(111) HfNiIrAl surface [F-43m], terminated by half a plane of Ni, with Hf beneath
functional: DFT-r2SCAN
work function: 3.6 eV

4H-SiC [P6_3mc], defect pair of a scandium substitutional on silicon and the silicon vacancy
functional: DFT-HSE06
remark: Sc_Si–v_Si(-4) may not be converged; Sc_Si–v_Si can rearrange into a lower defect; v_Si(-4) may not be converged; v_Si can rearrange into a lower defect
binding energy (positive if they attract) (Fermi level at the conduction band's bottom): -0.93 eV

(100) Heusler Ni2MnSn surface [Fm-3m], terminated by half a plane of Ni, with MnSn beneath
functional: DFT-r2SCAN
work function: 4.2 eV

(010) Al2HfO5 surface [Cmcm], terminated by 2 O, with 2 Al beneath, from the bulk band edges
functional: DFT-HSE06
electron affinity: 2.6 eV

SrxBa1−xGd2O4 (x = 0.5) [Pnma], configurationally random alloy
functional: DFT-r2SCAN
mixing energy: 4.4 meV/atom
interaction parameter: 0.124 eV per shared site
net spin moment: 0.00 μB/atom
density: 7.43 g/cm³
volume above Vegard's law: 0.2 %

Ag2HgSnSe2S2 [C2], (100) surface, ending in Ag over Se
functional: r2SCAN+rVV10
tensile surface stress averaged over directions: 0.2 N/m

(001) SiO2 surface [P2_1/c], O-terminated, with SiO beneath, from the bulk band edges
functional: DFT-HSE06
ionization potential: 8.5 eV
experiment: SiO2 (amorphous): ionisation energy = 9.4 eV

Bi2TeS2 [R-3m]
functional: r2SCAN+rVV10
exfoliation energy: 17.9 meV/Å²
exfoliation energy: 54 meV/atom
layer ionisation energy: 6.49 eV
layer electron affinity: 4.80 eV

B-Ta2O5 [C2/c], gold substitutional on tantalum
functional: DD-RSH-CAM
zero phonon line (electron capture at charge -1): 3.29 eV
relaxation energy (electron capture at charge -1): 1.24 eV
mean phonon energy (electron capture at charge -1): 77 meV
lower bound on the Huang Rhys factor (electron capture at charge -1): 16.2
classical barrier to nonradiative capture (electron capture at charge -1): 0.85 eV
emission peak if radiative (electron capture at charge -1): 2.05 eV

NaP15 [P-1]
functional: DFT-HSE06
calculated layer band gap: 2.14 eV

Ca5Ge3O11 [P-1], germanium interstitial, in the growth limit that most favours this defect
functional: r2SCAN with HSE06 band edges
remark: further charges may be stable
formation energy with Fermi level in mid gap: 2.63 eV

Al2O3, Ge migration by the vacancy mechanism, corundum, on Al's site, paired with a vacancy of Al, charge -2
functional: RPA+ on HSE06's orbitals
remark: this method missed its lab check
migration barrier (within the (0 0 1) plane): 2.42 eV

(10-11) Chevrel-phase SrMo6S8 surface, terminated by half a plane of Sr, with S beneath
functional: DFT-r2SCAN
tensile surface stress averaged over directions: -0.1 N/m

(001) Sr3W2N6 surface [I4/mmm], N-terminated, with Sr beneath
functional: DFT-r2SCAN
tensile surface stress averaged over directions: 0.6 N/m

(10-11) RbYS2 surface [R-3m], terminated by half a plane of Rb, with S beneath
functional: r2SCAN+rVV10
calculated gap at face: 2.53 eV

CrB-type YSi [Cmcm], interstitial silicon diffusion, path: the easiest
functional: r2SCAN on a learned potential's paths
migration barrier: 0.77 eV

beta-BiNbO4, hydrogen in an interstitial position, in the growth limit that most favours this defect
functional: r2SCAN with HSE06 band edges
remark: further charges may be stable
formation energy with Fermi level in mid gap: 0.27 eV

(010) GeSb2Te4 surface [Pbam], Te-terminated, with Sb beneath
functional: r2SCAN+rVV10
outer atoms move out from slab middle (Te): 0.01 Å

(010) CrSnO4 surface [P2_1/c], O-terminated, with O and CrSn beneath, from the bulk band edges
functional: DFT-r2SCAN
electron affinity: 6.3 eV

MgRh4 [I4/m], (121) surface, ending in MgRh4 over MgRh4
functional: DFT-r2SCAN
tensile surface stress averaged over directions: 2.5 N/m

Cu2CdGeTeSe3 [Cm], praseodymium substitutional on cadmium, in the growth limit that most favours this defect
functional: r2SCAN+rVV10 with HSE06 band edges
formation energy with Fermi level in mid gap: 1.47 eV

Na3Tm2InSe6 [C2/m], magnesium substitutional on indium, in the growth limit that most favours this defect
functional: r2SCAN+rVV10 with HSE06 band edges
remark: further charges may be stable
formation energy with Fermi level in mid gap: -0.32 eV

rhombohedral LaAlO3 [R-3c], defect pair of a calcium substitutional on lanthanum and a magnesium substitutional on aluminum
functional: DFT-HSE06
remark: the host may rearrange around Ca_La–Mg_Al(+2)
net spin moment (charge +2): 2 μB

CdGaON [Pca2_1], oxygen-on-nitrogen antisite
functional: DFT-HSE06
transition level above valence band (+1/0): 1.63 eV
transition level below conduction band (+1/0): 0.02 eV